DFT results

| compound | symmetry | theory | result |
|---|---|---|---|
| Na4U3TiN8 | C2 | r2SCAN meta-GGA | largest spin moment within a sphere 0.84 μB |
| BiSnTi₄N₂ | No. 187 | r2SCAN meta-GGA | unscreened plasma energy of free electrons 4.94 eV; least unscreened plasma energy over polarisations 3.01 eV; lowest plasmon 15.51 eV; plasmonic quality −ε1/ε2 at 633 nm 0.16; sunlight absorbed by an opaque piece 40 %; daylight through a 10 nm film 27 % |